Formula & Functional & Remark & Result \\
\hline
dissociation of adsorbed CH$_{3}$C(CH$_{2}$)N into adsorbed CH$_{3}$C(CH)N and H on Ni(111) & rev-vdW-DF2 & not checked against measurements & reaction energy (each species adsorbed separately) -0.03 eV \\
the gas-phase dissociative ionization e⁻ + W(CO)4(NH3) → W(CO)3(NH3) + CO⁺ + 2 e⁻ & B2GP-PLYP-D3(BJ)//ωB97X-D3(BJ) & not checked against measurements & thermochemical threshold energy at 0 K 15.94 eV \\